DFT results

hexagonal YKPo₂ in P6₃/mmc by r2SCAN → hole mass (harmonic mean over directions) 0.337 m_e